DFT results

Calculations on ordered In0.75Ga0.25P (space group No. 38) (-0.75% biaxial strain in the (001) plane) with DFT (PBEsol) yield a hole mass (harmonic mean over directions) of 0.138 m_e, an energy relative to the unstrained cell of 0.875 meV/atom and a mean in-plane stress, positive in tension of -0.750 GPa.

Calculations on Ba2TiPbO6 (space group No. 225) with DFT (PBEsol) (remark: doubtful) yield a hole mass (harmonic mean over directions) of 1.095 m_e.

Calculations on La2ScTaO7 (space group No. 65) (on the lattice of La2LuTaO7) with DFT (PBEsol) (remark: doubtful) yield a hole mass (harmonic mean over directions) of 1.331 m_e.

Calculations on Mg4ZnO5 (space group I4/m) with PBEsol+U (remark: doubtful) yield a hole mass (harmonic mean over directions) of 2.831 m_e.

Calculations on α-Zn3V2O8 (+0.8% biaxial strain in the (100) plane) with DFT (r2SCAN) yield a hole mass (harmonic mean over directions) of 1.529 m_e, an energy relative to the unstrained cell of 0.804 meV/atom and a mean in-plane stress, positive in tension of 1.829 GPa.

Calculations on ordered Ge0.75Si0.25O2 (space group No. 148) (+1.6% uniaxial strain along [1-100]) with mBJ yield a hole mass (harmonic mean over directions) of 1.505 m_e.

With DFT (PBE), we obtain for a 2D slab of SnYSbTe4 a hole mass (harmonic mean over directions) of 0.219 m_e.

With mBJ, we obtain for Ta3NbN4O4 (space group No. 8) (+3% biaxial strain in the (001) plane, other dimensions held) (remark: doubtful) a hole mass (harmonic mean over directions) of 1.409 m_e.